DFT results

rough (110) surface of CsCl-type IrAl with 0.75 ML of self-adatoms on random lattice sites, average of 2 samples, 101 Å² surface supercell
functional: PBEsol + Boltzmann transport
remark: the same calculation in r2SCAN missed its lab check on pure metals; a wider cell would probably scatter more
1 - p (0 for a specular surface): 0.492
Δρ·d per surface, thick-film limit, averaged over current directions: 20.11 μΩ cm nm
(ρ − ρ_bulk)·d per surface of a thick film, current parallel to [001]: 16.78 μΩ cm nm
(ρ − ρ_bulk)·d per surface of a thick film, current parallel to [1-10]: 23.30 μΩ cm nm

hcp Ru(0001) with an ordered adlayer of one O atom per two primitive surface cells, p(2×1) pattern, 13 Å² surface cell
functional: LAK + Boltzmann transport
remark: the same calculation in r2SCAN missed its lab check; the layer's order was imposed
1 - p (0 for a specular surface): 0.325
surface-scattering contribution to the resistivity–thickness product per surface, thick-film limit: 2.33 μΩ cm nm

CsCl-type RuAl(110) roughened by a two-layer-high mound of about one monolayer of its own atoms, surface cell area 101 Å²
functional: LAK + Boltzmann transport
remark: the same calculation in r2SCAN missed its lab check on pure metals
1 - p (0 for a specular surface): 0.815
Δρ·d per surface, thick-film limit, averaged over current directions: 8.93 μΩ cm nm
(ρ − ρ_bulk)·d per surface of a thick film, current parallel to [001]: 4.78 μΩ cm nm
(ρ − ρ_bulk)·d per surface of a thick film, current parallel to [1-10]: 13.08 μΩ cm nm

single F adsorbate per surface cell on the Si-terminated (111) surface of fluorite CoSi2, as-cut spacing of 0.77 Å from the top layer to the (Co) layer below, A = 147 Å² per surface cell
functional: PBEsol + Boltzmann transport
remark: the same calculation in r2SCAN missed its lab check on pure metals
1 - p (0 for a specular surface): 0.436
surface-scattering contribution to the resistivity–thickness product per surface, thick-film limit: 8.10 μΩ cm nm
diffuse surface scattering cross section per defect: 14.9 Å²
Δ(ρd) at 1 defect/nm², relative to the clean surface: 2.76 μΩ cm nm

fcc Cu(110) with 0.25 ML of Cu adatoms on random lattice sites, average of 2 samples, 108 Å² surface supercell
functional: LAK + Boltzmann transport
remark: the same calculation in r2SCAN missed its lab check
1 - p (0 for a specular surface): 0.284
Δρ·d per surface, thick-film limit, averaged over current directions: 3.74 μΩ cm nm
(ρ − ρ_bulk)·d per surface of a thick film, current parallel to [1-10]: 3.16 μΩ cm nm
(ρ − ρ_bulk)·d per surface of a thick film, current parallel to [001]: 4.33 μΩ cm nm

bcc W(100) with a flat, clean surface, primitive surface cell
functional: LAK + Boltzmann transport
remark: the same calculation in r2SCAN missed its lab check; the bare face reconstructs in a wider cell
1 - p (0 for a specular surface): 0.666
surface-scattering contribution to the resistivity–thickness product per surface, thick-film limit: 15.27 μΩ cm nm
1 - p, unrelaxed (0 for a specular surface): 0.581
surface-scattering contribution to the resistivity–thickness product per surface, thick-film limit, for fully diffuse scattering (p = 0): 22.93 μΩ cm nm

Al-terminated C15 Al2Y(100) with a flat, clean surface, primitive surface cell
functional: PBEsol + Boltzmann transport
remark: the same calculation in r2SCAN missed its lab check on pure metals
1 - p (0 for a specular surface): 0.386
Δρ·d per surface, thick-film limit, averaged over current directions: 11.74 μΩ cm nm
thick-film resistivity increase times thickness per surface for current along the lower-resistivity of two perpendicular in-plane axes: 10.62 μΩ cm nm
product of film thickness and surface-induced resistivity increase per surface (thick film, current along the more resistive of two orthogonal in-plane directions): 12.86 μΩ cm nm
1 - p, unrelaxed (0 for a specular surface): 0.398
surface-scattering contribution to the resistivity–thickness product per surface, thick-film limit, for fully diffuse scattering (p = 0): 30.40 μΩ cm nm

atomically smooth, adsorbate-free Al-terminated AuAl(001) in the P21/m structure, cut with its top layer 1.02 Å above the next (Au) layer, primitive surface cell, cell with β = 92°
functional: PBEsol + Boltzmann transport
remark: the same calculation in r2SCAN missed its lab check on pure metals
1 - p (0 for a specular surface): 0.752
Δρ·d per surface, thick-film limit, averaged over current directions: 20.55 μΩ cm nm
(ρ − ρ_bulk)·d per surface of a thick film, current parallel to [010]: 15.37 μΩ cm nm
(ρ − ρ_bulk)·d per surface of a thick film, current parallel to [100]: 25.73 μΩ cm nm
1 - p, unrelaxed (0 for a specular surface): 0.755
surface-scattering contribution to the resistivity–thickness product per surface, thick-film limit, for fully diffuse scattering (p = 0): 27.34 μΩ cm nm

C40 VSi2(0001) with a flat, clean surface, single primitive cell in the surface plane, no lateral supercell
functional: LAK + Boltzmann transport
remark: the same calculation in r2SCAN missed its lab check on pure metals; a lower electronic state was found but not used
1 - p (0 for a specular surface): 0.078
Δρ·d per surface, thick-film limit, averaged over current directions: 1.93 μΩ cm nm
thick-film resistivity increase times thickness per surface for current along the lower-resistivity of two perpendicular in-plane axes: 1.40 μΩ cm nm
product of film thickness and surface-induced resistivity increase per surface (thick film, current along the more resistive of two orthogonal in-plane directions): 2.47 μΩ cm nm
1 - p, unrelaxed (0 for a specular surface): 0.097
surface-scattering contribution to the resistivity–thickness product per surface, thick-film limit, for fully diffuse scattering (p = 0): 24.87 μΩ cm nm

Al-terminated CsCl-type NiAl(100) with 7.6 C atoms per nm², deposited at random and annealed, mean of 2 samples, 131 Å² surface cell
functional: PBEsol + Boltzmann transport
remark: the same calculation in r2SCAN missed its lab check on pure metals
1 - p (0 for a specular surface): 0.829
surface-scattering contribution to the resistivity–thickness product per surface, thick-film limit: 9.50 μΩ cm nm

atomically smooth, adsorbate-free Al-terminated Al5Mo(10-11) in the R-3c structure, cut with its top layer 0.32 Å above the next (Al) layer, termination variant 1, primitive surface cell
functional: LAK + Boltzmann transport
remark: the same calculation in r2SCAN missed its lab check on pure metals
1 - p (0 for a specular surface): 0.894
Δρ·d per surface, thick-film limit, averaged over current directions: 36.78 μΩ cm nm
(ρ − ρ_bulk)·d per surface of a thick film, current parallel to [1-210]: 34.08 μΩ cm nm
(ρ − ρ_bulk)·d per surface of a thick film, current parallel to [10-1-2]: 39.46 μΩ cm nm
1 - p, unrelaxed (0 for a specular surface): 0.794
surface-scattering contribution to the resistivity–thickness product per surface, thick-film limit, for fully diffuse scattering (p = 0): 41.14 μΩ cm nm

fcc Ir(100) with a single Ti adatom per supercell, surface cell area 118 Å²
functional: LAK + Boltzmann transport
remark: the same calculation in r2SCAN missed its lab check
1 - p (0 for a specular surface): 0.425
surface-scattering contribution to the resistivity–thickness product per surface, thick-film limit: 3.19 μΩ cm nm
diffuse surface scattering cross section per defect: 18.7 Å²
Δ(ρd) at 1 defect/nm², relative to the clean surface: 1.41 μΩ cm nm

face-centered cubic Ag(111) with randomly deposited, annealed O at an areal density of 4.3 atoms/nm², average of 2 samples, 117 Å² surface supercell
functional: LAK + Boltzmann transport
remark: the same calculation in r2SCAN missed its lab check; some of the deposited atoms didn't stay
1 - p (0 for a specular surface): 0.684
surface-scattering contribution to the resistivity–thickness product per surface, thick-film limit: 10.60 μΩ cm nm

Al-terminated L12 Al3Zr(100) with a flat, clean surface, primitive surface cell
functional: LAK + Boltzmann transport
remark: the same calculation in r2SCAN missed its lab check on pure metals
1 - p (0 for a specular surface): 0.177
surface-scattering contribution to the resistivity–thickness product per surface, thick-film limit: 3.30 μΩ cm nm
1 - p, unrelaxed (0 for a specular surface): 0.183
surface-scattering contribution to the resistivity–thickness product per surface, thick-film limit, for fully diffuse scattering (p = 0): 18.69 μΩ cm nm

bcc Mo(211) with a single S adatom per supercell, surface cell area 146 Å²
functional: PBEsol + Boltzmann transport
remark: the same calculation in r2SCAN missed its lab check
1 - p (0 for a specular surface): 0.568
Δρ·d per surface, thick-film limit, averaged over current directions: 6.33 μΩ cm nm
(ρ − ρ_bulk)·d per surface of a thick film, current parallel to [1-1-1]: 5.49 μΩ cm nm
(ρ − ρ_bulk)·d per surface of a thick film, current parallel to [01-1]: 7.16 μΩ cm nm
diffuse surface scattering cross section per defect: 20.6 Å²
Δ(ρd) at 1 defect/nm², relative to the clean surface: 2.29 μΩ cm nm

Si-terminated C54 TiSi2(010) with one adsorbed O atom per cell, cut with its top layer 0.72 Å above the next (Ti) layer, 163 Å² surface cell, with a the shortest axis and c the longest
functional: LAK + Boltzmann transport
remark: the same calculation in r2SCAN missed its lab check on pure metals; the bare face reconstructs in this cell
1 - p (0 for a specular surface): 0.626
Δρ·d per surface, thick-film limit, averaged over current directions: 12.12 μΩ cm nm
(ρ − ρ_bulk)·d per surface of a thick film, current parallel to [100]: 9.80 μΩ cm nm
(ρ − ρ_bulk)·d per surface of a thick film, current parallel to [001]: 14.58 μΩ cm nm
diffuse surface scattering cross section per defect: 29.3 Å²
Δ(ρd) at 1 defect/nm², relative to the clean surface: 5.68 μΩ cm nm

MnP-type NiSi(010) with one adsorbed H atom per cell, 114 Å² surface cell
functional: PBEsol + Boltzmann transport
remark: the same calculation in r2SCAN missed its lab check on pure metals
1 - p (0 for a specular surface): 0.615
Δρ·d per surface, thick-film limit, averaged over current directions: 13.36 μΩ cm nm
(ρ − ρ_bulk)·d per surface of a thick film, current parallel to [100]: 10.28 μΩ cm nm
(ρ − ρ_bulk)·d per surface of a thick film, current parallel to [001]: 16.44 μΩ cm nm
diffuse surface scattering cross section per defect: 25.2 Å²
Δ(ρd) at 1 defect/nm², relative to the clean surface: 5.47 μΩ cm nm

fcc Rh(111) capped with a thin melt-quenched TaN layer, overlayer of 44 atoms/nm², configurational average (n = 2), 100 Å² surface supercell
functional: r2SCAN + Boltzmann transport
remark: this method missed its lab check; a learned potential made the layer
1 - p (0 for a specular surface): 0.844
surface-scattering contribution to the resistivity–thickness product per surface, thick-film limit: 4.38 μΩ cm nm

Mo/Si-terminated A15 Mo3Si(100) under a thin melt-quenched TiN layer, overlayer of 44 atoms/nm², configurational average (n = 2), 95 Å² surface supercell
functional: LAK + Boltzmann transport
remark: the same calculation in r2SCAN missed its lab check on pure metals; a learned potential made the layer; so thin a layer can crystallize, which makes the result depend on the cell
1 - p (0 for a specular surface): 0.746
Δρ·d per surface, thick-film limit, averaged over current directions: 15.03 μΩ cm nm
thick-film resistivity increase times thickness per surface for current along the lower-resistivity of two perpendicular in-plane axes: 14.45 μΩ cm nm
product of film thickness and surface-induced resistivity increase per surface (thick film, current along the more resistive of two orthogonal in-plane directions): 15.61 μΩ cm nm

fcc Rh(110) with 0.5 ML of Rh adatoms on random lattice sites, average of 2 samples, 123 Å² surface supercell
functional: LAK + Boltzmann transport
remark: the same calculation in r2SCAN missed its lab check
1 - p (0 for a specular surface): 0.835
Δρ·d per surface, thick-film limit, averaged over current directions: 4.96 μΩ cm nm
(ρ − ρ_bulk)·d per surface of a thick film, current parallel to [1-10]: 3.96 μΩ cm nm
(ρ − ρ_bulk)·d per surface of a thick film, current parallel to [001]: 5.97 μΩ cm nm

Al-terminated L12 Al3Sc(100) with one adsorbed H atom per cell, surface cell area 134 Å²
functional: LAK + Boltzmann transport
remark: the same calculation in r2SCAN missed its lab check on pure metals
1 - p (0 for a specular surface): 0.113
surface-scattering contribution to the resistivity–thickness product per surface, thick-film limit: 3.04 μΩ cm nm
diffuse surface scattering cross section per defect: 12.7 Å²
Δ(ρd) at 1 defect/nm², relative to the clean surface: 3.41 μΩ cm nm

CsCl-type RuSi(110) with one adsorbed F atom per cell, 96 Å² surface cell
functional: LAK + Boltzmann transport
remark: the same calculation in r2SCAN missed its lab check on pure metals; a wider cell would probably scatter more
1 - p (0 for a specular surface): 0.358
Δρ·d per surface, thick-film limit, averaged over current directions: 11.57 μΩ cm nm
(ρ − ρ_bulk)·d per surface of a thick film, current parallel to [001]: 7.39 μΩ cm nm
(ρ − ρ_bulk)·d per surface of a thick film, current parallel to [1-10]: 15.85 μΩ cm nm
diffuse surface scattering cross section per defect: 6.6 Å²
Δ(ρd) at 1 defect/nm², relative to the clean surface: 2.12 μΩ cm nm

MnP-type PdSi(010) + 1 adsorbed N atom per cell, surface cell area 137 Å²
functional: LAK + Boltzmann transport
remark: the same calculation in r2SCAN missed its lab check on pure metals
1 - p (0 for a specular surface): 0.764
Δρ·d per surface, thick-film limit, averaged over current directions: 17.30 μΩ cm nm
(ρ − ρ_bulk)·d per surface of a thick film, current parallel to [100]: 14.63 μΩ cm nm
(ρ − ρ_bulk)·d per surface of a thick film, current parallel to [001]: 19.96 μΩ cm nm
diffuse surface scattering cross section per defect: 37.9 Å²
Δ(ρd) at 1 defect/nm², relative to the clean surface: 8.58 μΩ cm nm

I4/mmm Pt2Si(112) with one adsorbed N atom per cell, surface cell area 137 Å²
functional: LAK + Boltzmann transport
remark: the same calculation in r2SCAN missed its lab check on pure metals
1 - p (0 for a specular surface): 0.861
Δρ·d per surface, thick-film limit, averaged over current directions: 25.79 μΩ cm nm
(ρ − ρ_bulk)·d per surface of a thick film, current parallel to [11-1]: 20.95 μΩ cm nm
(ρ − ρ_bulk)·d per surface of a thick film, current parallel to [1-10]: 30.62 μΩ cm nm
diffuse surface scattering cross section per defect: 8.2 Å²
Δ(ρd) at 1 defect/nm², relative to the clean surface: 2.45 μΩ cm nm

bcc W(110) with a thin TiN capping layer made by melt-quenching, overlayer of 44 atoms/nm², configurational average (n = 2), 114 Å² surface supercell
functional: PBEsol + Boltzmann transport
remark: the same calculation in r2SCAN missed its lab check; a learned potential made the layer; so thin a layer can crystallize, which makes the result depend on the cell
1 - p (0 for a specular surface): 0.672
Δρ·d per surface, thick-film limit, averaged over current directions: 9.02 μΩ cm nm
(ρ − ρ_bulk)·d per surface of a thick film, current parallel to [001]: 11.08 μΩ cm nm
(ρ − ρ_bulk)·d per surface of a thick film, current parallel to [1-10]: 6.95 μΩ cm nm

bcc W(100) under a monolayer of hexagonal BN, surface cell area 161 Å²
functional: r2SCAN + Boltzmann transport
remark: this method missed its lab check; the bare face reconstructs in this cell
1 - p (0 for a specular surface): 0.766
surface-scattering contribution to the resistivity–thickness product per surface, thick-film limit: 14.89 μΩ cm nm

clean, atomically flat CrB-type HfAl(001) surface, single primitive cell in the surface plane, no lateral supercell
functional: PBEsol + SOC + Boltzmann transport
remark: the same calculation in r2SCAN missed its lab check on pure metals
1 - p (0 for a specular surface): 0.060
Δρ·d per surface, thick-film limit, averaged over current directions: 1.35 μΩ cm nm
(ρ − ρ_bulk)·d per surface of a thick film, current parallel to [100]: 0.44 μΩ cm nm
(ρ − ρ_bulk)·d per surface of a thick film, current parallel to [010]: 2.26 μΩ cm nm
1 - p, unrelaxed (0 for a specular surface): 0.088
surface-scattering contribution to the resistivity–thickness product per surface, thick-film limit, for fully diffuse scattering (p = 0): 22.63 μΩ cm nm

fcc Cu(110) capped with a thin melt-quenched Ru layer, overlayer of 30 atoms/nm², configurational average (n = 2), 108 Å² surface supercell
functional: PBEsol + Boltzmann transport
remark: the same calculation in r2SCAN missed its lab check; a learned potential made the layer; so thin a layer can crystallize, which makes the result depend on the cell
1 - p (0 for a specular surface): 0.820
Δρ·d per surface, thick-film limit, averaged over current directions: 10.75 μΩ cm nm
(ρ − ρ_bulk)·d per surface of a thick film, current parallel to [1-10]: 10.49 μΩ cm nm
(ρ − ρ_bulk)·d per surface of a thick film, current parallel to [001]: 11.00 μΩ cm nm

hcp Ru(10-10) surface covered by a thin SiO2 layer quenched from the melt, 92 Å² surface cell, slab cut so its surface layer lies 0.78 Å above the subsurface layer, covered by 39 atoms per nm², mean of 2 samples
functional: r2SCAN + Boltzmann transport
remark: this method missed its lab check; a learned potential made the layer
1 - p (0 for a specular surface): 0.810
Δρ·d per surface, thick-film limit, averaged over current directions: 5.48 μΩ cm nm
(ρ − ρ_bulk)·d per surface of a thick film, current parallel to [1-210]: 7.16 μΩ cm nm
(ρ − ρ_bulk)·d per surface of a thick film, current parallel to [0001]: 3.79 μΩ cm nm

D022 Al3Nb(112) with a flat, clean surface, single primitive cell in the surface plane, no lateral supercell
functional: LAK + Boltzmann transport
remark: the same calculation in r2SCAN missed its lab check on pure metals
1 - p (0 for a specular surface): 0.674
Δρ·d per surface, thick-film limit, averaged over current directions: 111.12 μΩ cm nm
(ρ − ρ_bulk)·d per surface of a thick film, current parallel to [11-1]: 152.77 μΩ cm nm
(ρ − ρ_bulk)·d per surface of a thick film, current parallel to [1-10]: 69.39 μΩ cm nm
1 - p, unrelaxed (0 for a specular surface): 0.658
surface-scattering contribution to the resistivity–thickness product per surface, thick-film limit, for fully diffuse scattering (p = 0): 164.88 μΩ cm nm

I4/mmm Pt2Si(112) under a thin melt-quenched Al2O3 layer, overlayer of 51 atoms/nm², configurational average (n = 2), 137 Å² surface supercell
functional: PBEsol + Boltzmann transport
remark: the same calculation in r2SCAN missed its lab check on pure metals; a learned potential made the layer
1 - p (0 for a specular surface): 0.850
Δρ·d per surface, thick-film limit, averaged over current directions: 25.65 μΩ cm nm
(ρ − ρ_bulk)·d per surface of a thick film, current parallel to [11-1]: 24.03 μΩ cm nm
(ρ − ρ_bulk)·d per surface of a thick film, current parallel to [1-10]: 27.19 μΩ cm nm

L12 Al3Li(111) roughened by 0.5 monolayer of its own atoms on random lattice sites, average of 2 samples, 111 Å² surface supercell
functional: PBEsol + Boltzmann transport
remark: the same calculation in r2SCAN missed its lab check on pure metals
1 - p (0 for a specular surface): 0.911
surface-scattering contribution to the resistivity–thickness product per surface, thick-film limit: 12.88 μΩ cm nm